{"compound": "Ca2(CN2)I2", "space_group": "C2/m, #12", "method": "rev-vdW-DF2", "formation energy [eV per atom]": -1.3}
{"compound": "SnP2S6", "space_group": "C2, #5", "method": "r²SCAN+rVV10", "formation energy [eV per atom]": -0.4}
{"compound": "Cu3TeI", "space_group": "Pmm2, #25", "method": "r²SCAN+rVV10", "formation energy [eV per atom]": 0.1}
{"compound": "Rb2O2·2H2O", "space_group": "Immm, #71", "method": "r²SCAN+rVV10", "formation energy [eV per atom]": -1.2}
{"compound": "Cd3Ge4Te7", "space_group": "R3, #146", "method": "r²SCAN+rVV10", "formation energy [eV per atom]": -0.2}
{"compound": "scandium ruthenium arsenide (ScRuAs)", "space_group": "Pnma, #62", "method": "PBE", "formation energy [eV per atom]": -0.9}
{"compound": "sodium chloride (NaCl3)", "space_group": "Pnma, #62", "method": "r²SCAN+rVV10", "formation energy [eV per atom]": -1.1}
{"compound": "Na2CoTe2F", "space_group": "P-3m1, #164", "method": "r²SCAN+rVV10", "formation energy [eV per atom]": -1.2}